Computed values

When the recoil ejection of H from the surface of clean Si(100)-p(2×2) buckled-dimer surface after addition of 1.7 HCl per nm² (T = 0 K, cell area A = 1.18 nm², E_recoil = 3.706 eV, outward and ⊥ surface, H bound to 1 surface Si, height −0.51 Å relative to the topmost atom, single trajectory) is calculated with r²SCAN molecular dynamics, the height gained by the hydrogen atom after 2.14 fs is 0.53 Å, the height gained by the hydrogen atom after 4.94 fs is 1.05 Å, the height gained by the hydrogen atom after 9.17 fs is 1.56 Å and the height gained by the hydrogen atom after 15.19 fs is 2.05 Å.